[r2SCAN with HSE06 band edges] AgGa3As2Se2 (P-4m2), Si on Ga's site, site 1d at 0 0 0.5, in the growth that favours it most: formation energy with the Fermi level at midgap = 0.33 eV
[r2SCAN with HSE06 band edges] triclinic Zr2ON2 (#1), Zr-site Tb, Wyckoff 1a (0.79, 0.32, 0.04), at the chemical potential limit that most favors the defect (remark: further charges may be stable): formation energy with the Fermi level at midgap = 1.55 eV
[r2SCAN with HSE06 band edges] rhombohedral CaSi(BO3)2 (#148), missing O atom, growth conditions giving the lowest defect formation energy: formation energy with the Fermi level at midgap = 1.82 eV
[r2SCAN+rVV10 with HSE06 band edges] orthorhombic CsAs2Se3 (#62), missing As atom, 4c site (0.49, 0.25, 0.78), most favorable growth conditions for this defect: formation energy with the Fermi level at midgap = 1.19 eV
[r2SCAN+rVV10 with HSE06 band edges] ZnC6H2O4N2·2H2O (P-1), H vacancy, site 2i at 0.2 0.75 0.64, in equilibrium with the phases into which the crystal would decompose (remark: further charges may be stable): formation energy with the Fermi level at midgap = 2.08 eV
[r2SCAN with HSE06 band edges] orthorhombic LaZn3As3 (#62), As-site C, 4c site (0.41, 0.25, 0.38), most favorable growth conditions for this defect: formation energy with the Fermi level at midgap = 2.33 eV
[r2SCAN with HSE06 band edges] PtS (P42/mmc), F on S's site, in the growth that favours it most: formation energy with the Fermi level at midgap = 1.30 eV
[r2SCAN with HSE06 band edges] tetragonal tricadmium silicate (#129), H in an interstitial position, growth conditions giving the lowest defect formation energy: formation energy with the Fermi level at midgap = -0.80 eV
[r2SCAN with HSE06 band edges] NaTa3O8 (Ibam), interstitial Na, in the growth that favours it most: formation energy with the Fermi level at midgap = 0.71 eV
[r2SCAN with HSE06 band edges] rhombohedral KScO2 (#166), K-site Ba, growth conditions giving the lowest defect formation energy (remark: further charges may be stable): formation energy with the Fermi level at midgap = -0.03 eV
[r2SCAN with HSE06 band edges] Ca5Ga2As6 (Pbam), S on As's site, site 4h at 0.16 0.1 0.5, in the growth that favours it most (remark: further charges may be stable): formation energy with the Fermi level at midgap = 1.11 eV
[r2SCAN+rVV10 with HSE06 band edges] HgCd2S3 (Cmc21), interstitial Cd, in the growth that favours it most (remark: further charges may be stable): formation energy with the Fermi level at midgap = 1.02 eV